DFT results

Calculations on the (10-11) surface of SrLa4Si3O13 [P63] with DFT (r2SCAN) yield an E_surf of 1.20 J m⁻².
With r2SCAN+U, scaled to measurement, we obtain for CsCd2Cl5 [Cmcm] a photoluminescence (PL) emission energy of divalent manganese from r2SCAN with a Hubbard U correction of 1.81 eV.
With DFT (r2SCAN), we obtain for GaCr4S8 [F-43m] a ΔHf of -0.95 eV/atom.
With DFT (r2SCAN), we obtain for Sr2AlNbO6 [Fm-3m] a compression modulus of 185 GPa.
With DFT (r2SCAN), we obtain for RhSnS [Pbca] a compression modulus of 126 GPa.
With DFT (r2SCAN), we obtain for the TaRu3 (20-21) surface [P6_3/mmc] a work function of 4.73 eV.
With DFT (r2SCAN), we obtain for orthorhombic ZnSiN2 [Pna21] a ΔHf of -0.97 eV/atom.
With hybrid DFT (HSE06), we obtain for Ge32PoSe31 [Pm-3m] a calculated VBM–CBM gap of 0.15 eV.
Calculations on Ca23CuHf4O32 [Cm] with r2SCAN0 yield a calculated VBM–CBM gap of 4.49 eV.
Calculations on InSiTe3 [P-31m] with vdW-DF-cx yield a calculated VBM–CBM gap of 0.20 eV.
Calculations on the CaRhAu (031) surface [Imma] with DFT (r2SCAN) yield an E_surf of 1.15 J m⁻².
Calculations on CdGaPS [R3m] with hybrid DFT (HSE06) yield an average volume per atom of 22.6 A^3/atom.
With r2SCAN+rVV10, we obtain for the (116) surface of HgGeSb2 [I-42d] an E_surf of 0.52 J m⁻².
Calculations on Sm4NiZn [F-43m] with DFT (r2SCAN) yield a formation energy of the most stable exchange antisite pair of 0.72 eV.
With HSE06 (on a learned potential's structures, which DFT didn't relax again where its forces were small, with any size correction from that potential's own relaxations, and in HSE06's lattice), we obtain for Hf2TiO6 [P4_2/mnm] an Em (H_i, 3D, HSE06) of 1.243 eV.
Calculations on LaZr2N2 [Immm] with hybrid DFT (HSE06) yield a calculated VBM–CBM gap of 0.00 eV.
With DFT (r2SCAN), we obtain for Ca2Au3Ga5 [Ibam] a ΔHf of -0.58 eV/atom.
Calculations on HfPt8 [I4/mmm] with DFT (r2SCAN) yield a theoretical density of 20.52 g/cc, an energy above the convex hull of competing phases of -33 meV atom⁻¹, an energy of cohesion of 6.32 eV/atom and a N(EF) of 0.93 per eV per atom.
Calculations on Mg2TeS [I-42d] with r2SCAN+rVV10 yield an average volume per atom of 27.4 A^3/atom.
With DFT (r2SCAN), we obtain for Ca3Ni2As3 [Cmcm] an average volume per atom of 19.7 A^3/atom.
With r2SCAN+rVV10, we obtain for TaS5 [Cmcm] a ΔHf of -0.49 eV/atom.
Calculations on sodium in an interstitial position (Na_i) in BaTi5O11 [P2_1/c] with r2SCAN, against HSE06's band edges yield a donor ionization energy ΔED from the conduction band edge of 0.43 eV and an ionization energy of the deepest defect level, measured from the nearer band edge of 0.43 eV.
With r2SCAN+U, we obtain for K2Zn2Mo3O12 [P21/c] an average volume per atom of 16.1 A^3/atom.
Calculations on Gd3ONSe2 [C2/m] with DFT (r2SCAN) (remark: the magnetic order is undecided) yield a magnetization M of 0.00 μB per atom.
Calculations on Ca2ZnS3 [Cc] with r2SCAN+rVV10 yield a ΔHf of -1.86 eV/atom.
Calculations on the Na4OBr2 (001) surface [I4/mmm] with r2SCAN+rVV10 yield an E_surf of 0.25 J m⁻².
With r2SCANh, we obtain for Y16Zn7PdS32 [P-43m] a calculated VBM–CBM gap of 0.83 eV.
With an optimally tuned hybrid (PBE-based, with a spin-orbit correction), we obtain for NASICON-type PbTi4(PO4)6 a calculated direct–fundamental bandgap difference (optimally tuned hybrid functional) of 0.01 eV.
Calculations on Rh7Ga [Fm-3m] with DFT (r2SCAN) yield an elongation of the Wulff shape of 1, a Wulff shape flatness of 1, a fractional area of the dominant set of symmetry-equivalent faces on the Wulff polyhedron of 60 %, a weighted surface energy of the Wulff shape of 2.19 J m⁻², a 5 nm particle formation energy of 0.060 eV/atom and a Wulff crystal sphericity of 0.94.
With r2SCAN+rVV10, without spin-orbit coupling, over all directions, we obtain for Li2CdGeS4 [Pmn21] an average electron effective mass of 0.30 m_0.
With r2SCAN+rVV10, we obtain for TlCuTe [P-6m2] a magnetization M of 0.00 μB per atom.
With DFT (r2SCAN), we obtain for the (10-11) surface of Ca7FeRu16O48 [P-31m] an E_surf of 0.92 J m⁻².